| formula | symmetry | case | theory | remark | result |
|---|---|---|---|---|---|
| amorphous ZrO2/amorphous Al2O3 heterostructure | - | O atom (bonded to 3 Zr at 2.03 to 2.19 Å; 2.3 Å from the defect's centre; 1.5 Å into the amorphous ZrO2 from the interface) at an O vacancy (charge 0; 0.1 Å into the amorphous Al2O3 from the interface) in a stack | HSE06 ΔSCF | atoms' shifts narrowly missed their lab check; one small model of the interface | core-level O 1s binding-energy shift (relative to the mean line inside the amorphous ZrO2 without the defect) -0.39 eV |
| amorphous InGaO_x (In/Ga = 1/1) | - | O atom (neighbours Ga at 1.89 Å (which has 4 O), Ga at 1.92 Å (4 O), Ga at 1.97 Å (5 O); 2.43 Å from the defect) at an O vacancy holding one H (charge +1; as H on metal; the missing O was bonded to 3 Ga; nearest metals Ga at 1.7 Å, Ga at 2.0 Å, Ga at 2.3 Å, Ga at 3.3 Å and In at 3.5 Å) | r2SCAN ΔSCF | not checked against measurements; a learned potential made the glass; without the cell's charged background, about 0.2 eV higher per unit of positive charge | core-level O 1s binding-energy shift (relative to its element's mean in the defect-free film) 1.04 eV |
| monoclinic HfO2(001) film on an amorphous SiO2 substrate | - | O atom (bonded to 3 Hf at 2.02 to 2.09 Å; 2.5 Å from the defect's centre; 3.3 Å into the monoclinic HfO2 from the interface) at an O vacancy (charge -2; 2.5 Å into the monoclinic HfO2 from the interface) in a stack | PBEsol ΔSCF on HSE06 geometries | atoms' shifts narrowly missed their lab check; one small model of the interface | core-level O 1s binding-energy shift (relative to the same atom without the defect) -0.56 eV; initial-state part of the O 1s shift (relative to the same atom without the defect) -0.43 eV; final-state (screening) part of the O 1s shift (relative to the same atom without the defect) -0.13 eV |
| Pt(111)/a-Al2O3/Pt(111) | - | O atom (bonded to 2 Al at 1.74 to 1.75 Å and 1 Pt at 2.07 Å; 1.9 Å into the amorphous Al2O3 from the electrode's outer plane) in a stack | r2SCAN ΔSCF | atoms' shifts narrowly missed their lab check; one small model of the interface; the shift's zero is unsure by a few tenths of an eV | core-level O 1s binding-energy shift (relative to the mean line 3 to 5.5 Å from the metal in the amorphous Al2O3) -0.98 eV |
| hexagonal La2O3 | P-3m1 | Zr on La's site next to interstitial O, charge -1, atom: O with 1 Zr at 1.94 Å, 1 O at 2.42 Å and 3 La at 2.53 Å, part of the defect | r2SCAN ΔSCF | such values missed their lab check | core-level O 1s binding-energy shift (relative to the mean over O's sites in the perfect crystal) -0.42 eV; initial-state part of the O 1s shift (relative to the mean over O's sites in the perfect crystal) -0.61 eV; final-state (screening) part of the O 1s shift (relative to the mean over O's sites in the perfect crystal) 0.19 eV |
| amorphous In2O3 | - | O atom (neighbours In at 2.08 Å (which has 5 O), In at 2.18 Å (5 O), In at 2.19 Å (5 O), In at 2.27 Å (5 O); 2.58 Å from the defect) at an O vacancy holding one H (charge +1; as H on metal; the missing O was bonded to 4 In; nearest metals In at 1.9 Å, In at 2.2 Å, In at 2.2 Å, In at 2.7 Å and In at 3.4 Å) | r2SCAN ΔSCF | not checked against measurements; a learned potential made the glass; without the cell's charged background, about 0.2 eV higher per unit of positive charge | core-level O 1s binding-energy shift (relative to its element's mean in the defect-free film) 0.72 eV |
| metal–insulator–metal stack of o-Hf0.5Zr0.5O2 and two W(001) contacts, enriched in oxygen by 6.0 atoms per nm² | - | O atom (bonded to 1 Hf at 2.05 Å and 2 W at 2.07 to 2.14 Å; 0.1 Å from the defect's centre; 1.4 Å outside the electrode's outer plane that the polarization points away from) at an O vacancy (1.4 Å outside the electrode's outer plane that the polarization points away from) in a stack | PBEsol ΔSCF on r2SCAN geometries | atoms' shifts narrowly missed their lab check; one small model of the interface; the stack has a lower, rebuilt form; atoms move off their sites; the defect has rebonded away from its first site | core-level O 1s binding-energy shift (relative to the same atom without the defect) 0.49 eV; initial-state part of the O 1s shift (relative to the same atom without the defect) 0.48 eV; final-state (screening) part of the O 1s shift (relative to the same atom without the defect) 0.01 eV |
| HfO2/SiO2/Si(110) | - | O atom (bonded to 2 Si at 1.62 Å with an angle of 138°; 3.3 Å from the defect's centre; 0.3 Å into the amorphous HfO2 from the SiO2/HfO2 interface nearest the channel's lower face) at interstitial H (charge +1; 1.2 Å into the amorphous HfO2 from the SiO2/HfO2 interface nearest the channel's lower face) in a stack | r2SCAN ΔSCF on HSE06 geometries | atoms' shifts narrowly missed their lab check; one small model of the interface; includes this model's interface dipole | core-level O 1s binding-energy shift (relative to the mean line inside the amorphous SiO2 on the channel's upper face without the defect) 0.27 eV |
| silanol-terminated SiO2 (α-cristobalite, (101) face) with 4.9 single ≡Si–OH sites per nm² | - | O atom (in GeH3O3; bonded to O and Ge) of the adsorbed product of the step O-GeH3* + O3 → O-GeH2(OOOH)* (earlier: Ge2H6 binds at O-H and loses GeH3 as GeH4; GeH3 = germyl), θ = 0.61 nm⁻² | r2SCAN ΔSCF on r2SCAN+rVV10 geometries | not checked against measurements; the product may have lower forms | core-level O 1s binding-energy shift (relative to O bonded to O in gaseous O3) -3.08 eV; initial-state part of the O 1s shift (relative to O bonded to O in gaseous O3) -1.31 eV; final-state (screening) part of the O 1s shift (relative to O bonded to O in gaseous O3) -1.77 eV |
| hydroxylated rutile-phase SnO2(110) with 4.7 on-top OH and 4.7 bridging OH per square nanometre | - | O atom (in C2H3O2; bonded to C; accepting an H bond from O) of the adsorbed product of the step OH* + AcOH → OAc* + H2O, θ = 0.78 nm⁻² | PBEsol ΔSCF on r2SCAN+rVV10 geometries | not checked against measurements; the product may have lower forms | core-level O 1s binding-energy shift (relative to O bonded to C in gaseous AcOH) -1.24 eV |
| amorphous Al2O3/amorphous InGaZnO4 heterostructure | - | O atom (bonded to 3 Al at 1.76 to 1.86 Å; 3.8 Å from the defect's centre; 4.6 Å into the amorphous Al2O3 from the interface) at an O vacancy with added 2 F (charge 0; 2.3 Å into the amorphous Al2O3 from the interface) in a stack | PBEsol ΔSCF on HSE06 geometries | atoms' shifts narrowly missed their lab check; one small model of the interface | core-level O 1s binding-energy shift (relative to the mean line inside the amorphous Al2O3 without the defect) -0.10 eV; initial-state part of the O 1s shift (relative to the mean line inside the amorphous Al2O3 without the defect) -0.21 eV; final-state (screening) part of the O 1s shift (relative to the mean line inside the amorphous Al2O3 without the defect) 0.11 eV |
| HfO2 on Si(001) | - | O atom (bonded to 2 Hf at 1.96 to 1.99 Å with an angle of 128°; 4.0 Å from the defect's centre; 2.4 Å into the amorphous HfO2 from the interface) at an O vacancy (charge 0; 3.2 Å into the amorphous HfO2 from the interface) in a stack | r2SCAN ΔSCF on HSE06 geometries | atoms' shifts narrowly missed their lab check; one small model of the interface | core-level O 1s binding-energy shift (relative to the same atom without the defect) 0.02 eV |
| amorphous InGaO_x (In/Ga = 1/5) | - | O atom (neighbours Ga at 1.98 Å (which has 5 O), Ga at 1.99 Å (5 O), In at 2.08 Å (4 O)), defect-free, melt-quenched sample 7 | HSE06 ΔSCF on r2SCAN geometries | not checked against measurements; a learned potential made the glass | core-level O 1s binding-energy shift (relative to its element's mean in the defect-free film) -0.86 eV |
| amorphous Ga-Zn oxide (Ga:Zn = 1:5) | - | O atom (neighbours Ga at 1.91 Å (which has 4 O), Zn at 1.96 Å (4 O), Zn at 1.98 Å (3 O), Zn at 1.98 Å (3 O); 2.64 Å from the defect) at an O vacancy holding one H (charge +1; as H on metal; the missing O was bonded to 5 Zn; nearest metals Zn at 2.1 Å, Zn at 2.1 Å, Zn at 2.4 Å, Zn at 2.4 Å and Zn at 2.8 Å) | HSE06 ΔSCF on r2SCAN geometries | not checked against measurements; a learned potential made the glass; without the cell's charged background, about 0.2 eV higher per unit of positive charge | core-level O 1s binding-energy shift (relative to its element's mean in the defect-free film) 0.82 eV |
| amorphous InZnO_x (In/Zn = 5/1) | - | O atom (of a hydroxyl; neighbours Zn at 2.02 Å (which has 4 O), In at 2.18 Å (6 O), In at 2.37 Å (6 O); H at 0.992 Å; 0.99 Å from the defect) at interstitial H (charge +1; as a hydroxyl; nearest metals Zn at 2.4 Å, In at 2.6 Å, In at 2.7 Å, In at 3.0 Å and In at 3.1 Å) | r2SCAN ΔSCF | a learned potential made the glass; without the cell's charged background, about 0.2 eV higher per unit of positive charge | core-level O 1s binding-energy shift (relative to its element's mean in the defect-free film) 1.46 eV |
| In-Ga-Zn oxide (amorphous, 3:1:1 metal atomic ratio) | - | O atom (of a hydroxyl; neighbours Ga at 2.16 Å (which has 5 O), In at 2.20 Å (6 O), In at 2.20 Å (6 O); H at 0.969 Å; 0.97 Å from the defect) at an O vacancy holding two H (charge +2; as one H on metal and a hydroxyl; the missing O was bonded to 4 In; nearest metals In at 2.1 Å, In at 2.5 Å, In at 2.6 Å, In at 3.1 Å and In at 3.7 Å) | HSE06 ΔSCF on r2SCAN geometries | a learned potential made the glass; without the cell's charged background, about 0.2 eV higher per unit of positive charge | core-level O 1s binding-energy shift (relative to its element's mean in the defect-free film) 1.81 eV |
| monoclinic HfO2 | P21/c | C on O's site next to W on Hf's site, charge +2, on the O site with 3 Hf at 2.04 to 2.14 Å, atom: O with 1 C at 1.48 Å, 1 W at 2.14 Å and 2 Hf at 2.23 to 2.24 Å, 1.5 Å from the defect | PBEsol ΔSCF on r2SCAN geometries | such values missed their lab check | core-level O 1s binding-energy shift (relative to the same site in the perfect crystal) 2.56 eV; core-level O 1s binding-energy shift (relative to the mean over O's sites in the perfect crystal) 2.32 eV |
| bare Si(100), with buckled dimers (p(2×2)) | - | O atom (bonded to Mo, and to Si of the surface; O-Mo 1.89 Å, O-surface Si 1.68 Å) of intact adsorbed MoO2Cl2, coverage 0.85 per nm² | r2SCAN ΔSCF on r2SCAN+rVV10 geometries | not checked against measurements; at best metastable, as a reacted form is lower; less sure, as electrons probably drifted into a level that the hole pulls down | core-level O 1s binding-energy shift (relative to O bonded to Mo in gaseous MoO2Cl2) -2.18 eV; final-state (screening) part of the O 1s shift (relative to O bonded to Mo in gaseous MoO2Cl2) -1.95 eV |
| orthorhombic Hf0.5Zr0.5O2(100) film on an amorphous SiO2 substrate | - | O atom (bonded to 1 Si at 1.73 Å, 1 Zr at 2.14 Å and 1 Hf at 2.14 Å; 5.4 Å from the defect's centre; 0.3 Å into the amorphous SiO2 from the interface) at interstitial H (charge -1; 0.4 Å into the amorphous SiO2 from the interface) in a stack | HSE06 ΔSCF | atoms' shifts narrowly missed their lab check; one small model of the interface; the alloy is an ordered stand-in; includes this model's interface dipole | core-level O 1s binding-energy shift (relative to the mean line inside the orthorhombic Hf0.5Zr0.5O2 without the defect) -0.31 eV |
| amorphous InZnO_x (In/Zn = 1/3) | - | O atom (neighbours Zn at 1.91 Å (which has 4 O), Zn at 1.92 Å (4 O), In at 2.09 Å (6 O)), defect-free, melt-quenched sample 6 | r2SCAN ΔSCF | not checked against measurements; a learned potential made the glass | core-level O 1s binding-energy shift (relative to its element's mean in the defect-free film) -0.24 eV |
| In-Ga-Zn oxide (amorphous, 1:4:1 metal atomic ratio) | - | O atom (neighbours Ga at 1.88 Å (which has 3 O), Zn at 1.92 Å (4 O), In at 2.09 Å (5 O); 2.92 Å from the defect) at an O vacancy (charge 0; the missing O was bonded to 3 Ga and 1 Zn; nearest metals Ga at 1.4 Å, Ga at 1.8 Å, Ga at 2.4 Å, Zn at 2.5 Å and Ga at 3.7 Å) | HSE06 ΔSCF on r2SCAN geometries | not checked against measurements; a learned potential made the glass | core-level O 1s binding-energy shift (relative to its element's mean in the defect-free film) -0.54 eV |
| C-type yttrium(III) oxide | - | Si_Y–H_i center, charge 0, on the Y site with 6 O at 2.28 Å, atom: O with 1 Si at 1.68 Å and 3 Y at 2.40 to 2.55 Å, 1.7 Å from the defect | r2SCAN ΔSCF | such values missed their lab check | core-level O 1s binding-energy shift (relative to the perfect crystal) 1.36 eV; initial-state part of the O 1s shift (relative to the perfect crystal) 0.96 eV; final-state (screening) part of the O 1s shift (relative to the perfect crystal) 0.40 eV |
| amorphous In-Ga-Zn oxide (In:Ga:Zn = 4:1:1) | - | O atom (neighbours Ga at 1.90 Å (which has 4 O), In at 2.23 Å (5 O), In at 2.26 Å (6 O), In at 2.28 Å (6 O); 3.59 Å from the defect) at an O vacancy with one H 4.2 Å away (charge -1; as H on metal; the missing O was bonded to 1 In and 2 Ga; the metals nearest to the vacant site are Zn at 1.7 Å, In at 1.8 Å, In at 2.3 Å, In at 2.4 Å and Ga at 3.5 Å) | HSE06 ΔSCF on r2SCAN geometries | not checked against measurements; a learned potential made the glass; metals trap two of the electrons, and in HSE06 such forms are almost never as stable as charge +1; without the cell's charged background, about 0.2 eV higher per unit of positive charge | core-level O 1s binding-energy shift (relative to its element's mean in the defect-free film) -0.25 eV |
| monoclinic zirconium oxide | - | Y_Zr–V_O center, charge +1, on the O site with 3 Zr at 2.05 to 2.16 Å, atom: O with 2 Zr at 2.00 to 2.11 Å and 1 Y at 2.24 Å, 2.2 Å from the defect | HSE06 ΔSCF on r2SCAN geometries | such values missed their lab check | core-level O 1s binding-energy shift (relative to the same site in the perfect crystal) 0.20 eV; core-level O 1s binding-energy shift (relative to the mean over O's sites in the perfect crystal) -0.05 eV |